Computed values

We ran HSE06 on Te replacing O (Te_{O}) in β-gallium oxide (on the O site with 3 Ga neighbours at a mean 1.91 Å, net spin 1 μB at charge +1 and 0 μB at charge 0) (remark: one charge is never the lowest (negative U)) and found that its (0/1+) charge transition level above the VBM is 2.09 eV and its donor ionization energy (0/1+) is 2.12 eV.

We ran r2SCAN-D4//PBE0-D3(BJ) on the gas-phase reaction SiBr3Cl → SiBr2Cl + Br and found that its molar enthalpy of reaction at 298 K is 357.3 kJ/mol.

We ran harmonic transition-state theory on optB88-vdW//rev-vdW-DF2 on the reaction NH3* + O* → NH2* + OH* on the Rh(211) surface (remark: the same calculation in rev-vdW-DF2 missed its lab check on barriers) and found that its base-10 logarithm of the per-site reverse rate constant in s⁻¹ at 300 °C and unit coverages is 3.1.

When an In atom (bonded to 4 O; to 5 O without the defect; 2.21 Å from the defect) at an O vacancy (charge +2; the missing O was bonded to 1 In, 1 Ga and 2 Zn; nearest metals Zn at 2.1 Å, In at 2.2 Å, Zn at 2.3 Å, Ga at 2.6 Å and Ga at 3.6 Å) in amorphous phase of InGaZnO4 (3 K/ps quench) is calculated with r2SCAN (remark: not checked against measurements; a learned potential made the glass; includes a lasting rearrangement of the glass; without the cell's charged background, about 0.2 eV higher per unit of positive charge; with the core hole its sign may differ), the ΔE_B(In 1s, initial state) with respect to the pristine-film In average is 0.78 eV and the change in the atom's initial-state In 1s binding energy on introducing the defect is 0.64 eV.

When polar Pca2₁ ZrO2 containing Y on 6.25% of cation sites together with compensating O-site vacancies on 1.56% of O sites ((111) film at -2% biaxial strain, one quasi-random Zr30Y2O63 cell, single domain, axis 1 the long one and 3 along the polarization as counted from fluorite) is calculated with PBEsol (remark: not checked against measurements), the elastic stiffness coefficient c44 (Voigt notation) is 77 GPa, the elastic stiffness coefficient c55 (Voigt notation) is 78 GPa and the elastic stiffness coefficient c66 (Voigt notation) is 113 GPa.

When YIr2Si2 (I4/mmm) (r2SCAN structure) is calculated with r2SCAN + SOC, the ballistic conductance per unit area across the (001) plane is 0.534 ×10¹⁵ S/m², the ballistic conductance per unit area across the (100) plane is 0.381 ×10¹⁵ S/m², the ballistic conductance per unit area across the (110) plane is 0.362 ×10¹⁵ S/m², the ballistic conductance per unit area across the (101) plane is 0.410 ×10¹⁵ S/m² and the ballistic conductance per unit area across the (111) plane is 0.389 ×10¹⁵ S/m².

We ran ωB97M-V//ωB97X-D3(BJ) on the gas-phase dissociation Ta(NtBu)Br3 → Ta(NtBu)Br2 + Br (remark: not checked against measurements) and found that its bond dissociation energy at 0 K is 4.13 eV.

When a surface O atom (bonded to H and Al, and to Si of the adsorbate; donating an H bond to Cl; 0.4 Å below the adsorbate-free surface's top heavy atom) beside reacted Si(nPr)Cl3 (split into C3H7Cl2Si (on O) and Cl (with no bond to the surface)) on a-Al2O3 (7.2 OH/nm²) (coverage 0.90 per nm²) is calculated with r2SCAN ΔSCF on r2SCAN+rVV10 geometries (remark: its lab check passed, but had no case like this; one small patch, and a learned potential made the glass; the surface is metastable, as it has a lower form; other products may be lower), the O 1s core-electron binding energy (CEBE) from the adsorbate-free substrate's vacuum level on a scale anchored to one measured line is 538.10 eV, the O 1s relative binding energy (substrate line set to zero) is 2.07 eV, the initial-state contribution to the O 1s core-level shift relative to the substrate peak is 1.84 eV and the final-state (screening) contribution to the O 1s binding energy shift from the substrate line is 0.23 eV.